* α-B₂O₃ (P3₁21, #152): PBE0 calculated band gap 9.19 eV; vs experiment: band gap = 9.0 eV (α, hexagonal)
* monoclinic Ba2 Cr1 K1 O12 Ru2 Sr1 Ti1 (P2₁/m, #11): HSE06 calculated band gap 1.80 eV
* orthorhombic calcium iron vanadium oxide Ca₄Fe₅VO₁₄ (Pma2, #28): r²SCAN calculated band gap 1.37 eV
* trigonal Al1 C1 N1 Si1 (P3m1, #156): HSE06 calculated band gap 4.41 eV
* orthorhombic barium manganese oxide BaMnO₂ (Imma, #74): HSE06 calculated band gap 1.58 eV
* triclinic Cs1 F40 In6 N2 O4 Rb1 Sc6 (P1̄, #2), start: r²SCAN: GW (G₀W₀@r2SCAN) calculated band gap 8.73 eV
* orthorhombic B4 N4 Ni1 (Pmm2, #25): r²SCAN calculated band gap 0.00 eV
* Cs2CuO3 (Cmcm): r²SCAN calculated band gap 0.44 eV